Computed values

ScB3N4 (P-43m), P-43m atomic arrangement / r²SCAN / median optical transition energy: 8.886 eV
Y5AgSe8 (I-4) / LDA / median optical transition energy: 3.898 eV
ordered Sc0.25Al0.75N (Amm2), Amm2 atomic arrangement / M06-HF / median optical transition energy: 14.66 eV
MgCdTe2 (Amm2), +2% uniaxial strain along [010] / r²SCAN / median optical transition energy: 5.062 eV / strain energy per atom: 0.914 meV per atom / uniaxial stress (tension positive): 0.460 GPa
CdNaF3 (Pm-3m) / r²SCAN / median optical transition energy: 12.14 eV
NbRb2SeCl5 (I4mm) / LAK / median optical transition energy: 6.980 eV
NbKO3 (Pm-3m), +3% [001] uniaxial strain, lateral dimensions fixed / PBEsol / median optical transition energy: 4.827 eV / strain energy per atom: 12.94 meV per atom / uniaxial stress (tension positive): 10.68 GPa
NiAs-type BaO, fixed RaO cell / HSE06+BSE / median optical transition energy: 6.442 eV
NbBiO4 (C2/c) / TASK / median optical transition energy: 7.570 eV
SiC2N4 (Pn-3m), biaxially strained by +3.6% in the (111) plane / evGW@r2SCAN / median optical transition energy: 10.70 eV
CoCl3 (P-31m) / r2SCAN+rVV10 / median optical transition energy: 4.075 eV / relative energy vs. the C2/m polymorph: 5.27 meV per atom
BiCu2SbS2Cl4 (Amm2) / r2SCAN+D3(BJ) / median optical transition energy: 4.723 eV